Calculated properties

* CaMgV₄O₁₀ (Amm2): HSE06 (remark: doubtful: the cell and its end members may not have kept one structure) E_mix (ref. MgV₂O₅ and CaV₂O₅, both Cmcm) 14.81 meV/atom